4H-SiC [P63mc], complex of a Ga-for-Si substitution and an interstitial H atom (Ga_Si–H_i), 4H polytype, charge -1, spin 1/2, on the quasi-cubic site of Si, about Cs symmetry, nucleus: C with 3 Si at 1.85 to 1.87 Å, 1 Ga at 2.01 Å and 1 H at 2.07 Å, 2.07 Å from the atom with the most spin, mean of 2 alike by DD-PBE0 on HSE06 geometries (remark: this charge is never the stable one) -> isotropic ¹³C hyperfine coupling a 27.8 MHz, axial ¹³C hyperfine coupling b (A∥ = a + 2b) 4.77 MHz, net spin on the atom (in its Voronoi cell) 0.045 electrons